DFT results

Formula	Symmetry	Case	Functional	Remark	Result
C22H20CuN4O6	P-1	(001) surface, ending in H (out of CH) over O, H, CN (out of C2N), C, H, C, C (out of C2N), H, C (out of CH) and H, from the bulk band edges	HSE06	-	E_vac − E_CBM 4.3 eV
Bi14O16(SeO4)5	C2, no. 5	oxygen vacancy (V_{O}), site 4c at 0.23 0.22 0.31	r²SCAN with HSE06 band edges	further charges may be stable	unpaired electron count at charge +2 0.00; unpaired electron count at charge +1 1; unpaired electron count at charge 0 0.00